compound & space group & system & method & d_min(Ga–Ga) [angstrom] \\
\hline
Sr8GaHg7 & Fd-3m & far configuration & r²SCAN & 6.855 \\